{"compound": "TlGeTe3", "space_group": "P2_1/m, monoclinic", "method": "HSE06", "remark": "doubtful: the cell's symmetry or starting geometry may have kept it from a lower structure", "electronic DOS in a window of about ±0.2 eV centered on the Fermi energy [states/eV per atom]": 0.242}
{"compound": "Cr2V5Mn", "space_group": "I4/mmm, tetragonal", "system": "with the lattice vectors of TiV5Cr2", "method": "r²SCAN+rVV10", "remark": "doubtful", "electronic DOS in a window of about ±0.2 eV centered on the Fermi energy [states/eV per atom]": 1.131, "spin polarisation of the electronic states near the Fermi level [%]": -12.53, "maximum spin magnetic moment on a single atom [μ_B]": 2.058}
{"compound": "Hg3SnSe2Te2", "space_group": "P4/mmm", "method": "GGA-PBEsol", "electronic DOS in a window of about ±0.2 eV centered on the Fermi energy [states/eV per atom]": 0.400}
{"compound": "W2NbS3Te2Se", "space_group": "Cm, monoclinic", "method": "LDA", "electronic DOS in a window of about ±0.2 eV centered on the Fermi energy [states/eV per atom]": 0.365}
{"compound": "BiTlCuCs", "space_group": "R3m, rhombohedral", "method": "LDA", "electronic DOS in a window of about ±0.2 eV centered on the Fermi energy [states/eV per atom]": 0.256, "average electron speed at the Fermi level [10⁵ m/s]": 4.297}
{"compound": "WOCl2 (tungsten oxydichloride)", "space_group": "C2/m, monoclinic", "method": "OFR2", "electronic DOS in a window of about ±0.2 eV centered on the Fermi energy [states/eV per atom]": 0.249}
{"compound": "Cu3V", "space_group": "Pm-3m, cubic", "method": "WC", "electronic DOS in a window of about ±0.2 eV centered on the Fermi energy [states/eV per atom]": 0.667, "average electron speed at the Fermi level [10⁵ m/s]": 3.511, "spin polarisation of the electronic states near the Fermi level [%]": -12.98, "maximum spin magnetic moment on a single atom [μ_B]": 1.962}
{"compound": "Nb4W5", "space_group": "I4/mmm", "system": "+2.4% uniaxial strain along [110]", "method": "HSE06", "electronic DOS in a window of about ±0.2 eV centered on the Fermi energy [states/eV per atom]": 0.496, "energy difference ΔE with respect to the unstrained lattice [meV atom⁻¹]": 4.881, "stress along the uniaxial loading direction (positive for tension) [GPa]": 4.483}
{"compound": "6R-TaSe2", "space_group": "R3m", "system": "-0.5% biaxial strain in the (0001) plane", "method": "LDA", "electronic DOS in a window of about ±0.2 eV centered on the Fermi energy [states/eV per atom]": 0.637}
{"compound": "Sn6Pd", "space_group": "P4/mmm, tetragonal", "method": "HSE12s+SOC", "remark": "doubtful", "electronic DOS in a window of about ±0.2 eV centered on the Fermi energy [states/eV per atom]": 0.436}
{"compound": "Ni4HfMg", "space_group": "F-43m, cubic", "system": "-3.6% (001) biaxial strain, out-of-plane dimension fixed", "method": "optB86b-vdW", "electronic DOS in a window of about ±0.2 eV centered on the Fermi energy [states/eV per atom]": 0.628, "energy difference ΔE with respect to the unstrained lattice [meV atom⁻¹]": 43.59, "average in-plane stress (σxx + σyy)/2 (tensile > 0) [GPa]": -16.19}
{"compound": "rutile vanadium dioxide", "system": "[110]–[001] shear strain: +3.38%", "method": "MS-B86bl", "electronic DOS in a window of about ±0.2 eV centered on the Fermi energy [states/eV per atom]": 0.437, "spin polarisation of the electronic states near the Fermi level [%]": 100, "maximum spin magnetic moment on a single atom [μ_B]": 1.125}
{"compound": "CsCl-type RuV", "method": "HSE12", "electronic DOS in a window of about ±0.2 eV centered on the Fermi energy [states/eV per atom]": 1.052, "average electron speed at the Fermi level [10⁵ m/s]": 4.432, "elastic stiffness coefficient c11 [GPa]": 325.0, "elastic stiffness coefficient c12 [GPa]": 276.9, "elastic stiffness coefficient c44 [GPa]": -3.77}
{"compound": "Ni7Si", "space_group": "Fm-3m, cubic", "system": "ε_[111] = -2.4%, uniaxial", "method": "r²SCAN", "electronic DOS in a window of about ±0.2 eV centered on the Fermi energy [states/eV per atom]": 0.919, "spin polarisation of the electronic states near the Fermi level [%]": -58.87, "maximum spin magnetic moment on a single atom [μ_B]": 0.761}
{"compound": "PtCo2", "space_group": "Cmcm, orthorhombic", "system": "ε_[100] = -3.6%, uniaxial", "method": "HSE06", "electronic DOS in a window of about ±0.2 eV centered on the Fermi energy [states/eV per atom]": 0.318, "spin polarisation of the electronic states near the Fermi level [%]": -21.38, "maximum spin magnetic moment on a single atom [μ_B]": 2.220}
{"compound": "AlHgAg2Sc4", "space_group": "R-3m, rhombohedral", "system": "with the lattice vectors of Sc4Ag2ZnAl", "method": "r²SCAN+SOC", "electronic DOS in a window of about ±0.2 eV centered on the Fermi energy [states/eV per atom]": 0.695}
{"compound": "NiCo6In", "space_group": "P4/mmm", "system": "on the lattice of NiCo6Al", "method": "LDA", "electronic DOS in a window of about ±0.2 eV centered on the Fermi energy [states/eV per atom]": 1.379, "spin polarisation of the electronic states near the Fermi level [%]": -61.83, "maximum spin magnetic moment on a single atom [μ_B]": 1.508, "spin-orbit-induced magnetic anisotropy energy (positive for an easy axis) [meV atom⁻¹]": 0.037, "Ku [MJ/m³]": 0.570, "μ_orb of the most magnetic element [μ_B]": 0.066}
{"compound": "MoAg", "space_group": "R-3m", "method": "WC", "electronic DOS in a window of about ±0.2 eV centered on the Fermi energy [states/eV per atom]": 0.767, "average electron speed at the Fermi level [10⁵ m/s]": 5.835}
{"compound": "LiHf3O6", "space_group": "Cm", "method": "AM05", "electronic DOS in a window of about ±0.2 eV centered on the Fermi energy [states/eV per atom]": 0.340}
{"compound": "Ni4W", "space_group": "I4/m, tetragonal", "system": "-1.5% equibiaxial strain in (110)", "method": "r²SCAN", "electronic DOS in a window of about ±0.2 eV centered on the Fermi energy [states/eV per atom]": 0.832, "energy difference ΔE with respect to the unstrained lattice [meV atom⁻¹]": 6.445, "average in-plane stress (σxx + σyy)/2 (tensile > 0) [GPa]": -6.055}
{"compound": "Cu2Ag2Pt3", "space_group": "C2/m, monoclinic", "system": "with the lattice vectors of Co3Ag2Cu2", "method": "GGA-PBEsol", "electronic DOS in a window of about ±0.2 eV centered on the Fermi energy [states/eV per atom]": 0.488}
{"compound": "Co4NiSi5", "space_group": "P4/m", "method": "PBEsol+SOC", "electronic DOS in a window of about ±0.2 eV centered on the Fermi energy [states/eV per atom]": 0.586, "maximum spin magnetic moment on a single atom [μ_B]": 0.138, "largest absolute orbital contribution to an atom's magnetic moment [μ_B]": 0.002}
{"compound": "Ga7Ti", "space_group": "Fm-3m, cubic", "system": "with the lattice vectors of TiAl7", "method": "OFR2", "electronic DOS in a window of about ±0.2 eV centered on the Fermi energy [states/eV per atom]": 0.501}
{"compound": "WMoRuCu", "space_group": "Pmm2", "method": "r²SCAN", "electronic DOS in a window of about ±0.2 eV centered on the Fermi energy [states/eV per atom]": 0.709, "average electron speed at the Fermi level [10⁵ m/s]": 4.172}
{"compound": "Al4CuNiMo2", "space_group": "Amm2, orthorhombic", "method": "vdW-DF3-opt1", "electronic DOS in a window of about ±0.2 eV centered on the Fermi energy [states/eV per atom]": 0.608}
{"compound": "Pt7Cu", "space_group": "Fm-3m", "system": "+1% biaxial strain in the (001) plane", "method": "HSE06", "electronic DOS in a window of about ±0.2 eV centered on the Fermi energy [states/eV per atom]": 0.673}
{"compound": "CrZr6Sb2", "space_group": "P-62m, hexagonal", "system": "-1.5% [1-100] uniaxial strain, lateral dimensions fixed", "method": "LDA", "electronic DOS in a window of about ±0.2 eV centered on the Fermi energy [states/eV per atom]": 0.908}
{"compound": "AlNi3Y2Ge4", "space_group": "P-4m2, tetragonal", "method": "BEEF-vdW", "remark": "doubtful", "electronic DOS in a window of about ±0.2 eV centered on the Fermi energy [states/eV per atom]": 0.336}
{"compound": "Ga2Al4IrCe", "space_group": "P4/mmm, tetragonal", "system": "at p = 6 GPa", "method": "r²SCAN-L", "electronic DOS in a window of about ±0.2 eV centered on the Fermi energy [states/eV per atom]": 0.781}
{"compound": "Co6MnTi", "space_group": "P4/mmm, tetragonal", "system": "+1.5% equibiaxial strain in (001)", "method": "PBEsol+SOC", "remark": "doubtful", "electronic DOS in a window of about ±0.2 eV centered on the Fermi energy [states/eV per atom]": 1.136, "maximum spin magnetic moment on a single atom [μ_B]": 2.121, "largest absolute orbital contribution to an atom's magnetic moment [μ_B]": 0.042}
{"compound": "AuLuSi", "space_group": "P-6m2, hexagonal", "system": "ε_[0001] = +0.75%, uniaxial", "method": "r²SCAN", "electronic DOS in a window of about ±0.2 eV centered on the Fermi energy [states/eV per atom]": 0.239}
{"compound": "SnTiS2Se2", "space_group": "C2/m, monoclinic", "system": "-0.8% equibiaxial strain in (100)", "method": "vdW-DF", "electronic DOS in a window of about ±0.2 eV centered on the Fermi energy [states/eV per atom]": 0.208}